At the r2SCAN+rVV10 level, a slab model of the orthorhombic Pca21 HfO2 (001) surface (free-standing, 12 cation layers) (polar axis ∥ c, adsorbate-free, P+ and P− faces refer to the as-cut slab) (remark: not checked against measurements; the film left that phase as it relaxed, and what it became depends on the search; the phase may yet survive in DFT; a lower form may have been missed) shows a bond length averaged over cation layer 1 counting inward from the face toward which the polarization points of 2.049 Å, a bond length averaged over cation layer 2 counting inward from the face toward which the polarization points of 2.101 Å, a bond length averaged over cation layer 3 counting inward from the face toward which the polarization points of 2.102 Å, a bond length averaged over cation layer 4 counting inward from the face toward which the polarization points of 2.122 Å, a bond length averaged over cation layer 5 counting inward from the face toward which the polarization points of 2.121 Å and a bond length averaged over cation layer 6 counting inward from the face toward which the polarization points of 2.122 Å.